According to HSE06 hybrid DFT, Mg on the Cu site (MgCu) in CdCu2GeTe4 [#121] (1 in 8) (remark: doubtful: it includes the strain energy of another functional's geometry) has a substitution energy of -0.5 eV.